Compound	Space group	Case	Functional	Remark	Result
CoSi2	Fm-3m	(111) cleavage with Re replacing Co atoms at the fracture plane, fluorite-type structure, 2.05 Re per nm² or 1 per 4 primitive cells of the plane, neutral cell, cut between atomic planes 1.53 Å apart, with Si outermost on both sides, with Re on the relaxed surface after cleaving	r²SCAN	-	work function (of the face with Re) 5.03 eV
Co_2/m-WO3(001) (clean surface)	-	lowest form found, unreacted with the surface	rev-vdW-DF2	the same calculation in r2SCAN+rVV10 missed its lab check; an atom lies within the surface	energy per atom relative to the bulk metal 1.47 eV; binding energy per atom against free atoms (positive if bound) 3.70 eV
the reaction RhCl(CO)2* → Rh(CO)2* + Cl* on Rh(211) precovered with 11.2 H per nm²	-	1.07 nm² cell	harmonic transition-state theory on r²SCAN+rVV10//rev-vdW-DF2	the same calculation in rev-vdW-DF2 missed its lab check on clean surfaces' barriers; the barrier may be too high, as the path starts above the reactants' lowest state; the slab's lower magnetic state isn't used; may be too fast, as any rise to the separated fragments isn't counted	log10 of the forward rate constant in s⁻¹ (200 °C) 8.2; log10 of the forward rate constant in s⁻¹ (300 °C) 9.0; log10 of the forward rate constant in s⁻¹ (400 °C) 9.5
o-HfO2	Pca2_1	C_O defect, charge -2, at a 4-fold site of O, C1 symmetry, local vibrational mode: the only one	r²SCAN	its lab check passed, but had no case like this	isotope shift of the harmonic wavenumber (¹³C in place of ¹²C at the defect's C) -27.5 cm-1